At the PBEsol level, chalcopyrite copper gallium diselenide (110) (space group No. 122) (film 4.0 angstroms in thickness) shows an average nearest-neighbor distance ⟨dNN⟩ of 2.339 angstrom, a slab thickness d between the centres of the outermost atoms of 2.805 angstrom and a smallest interatomic separation of 2.317 angstrom.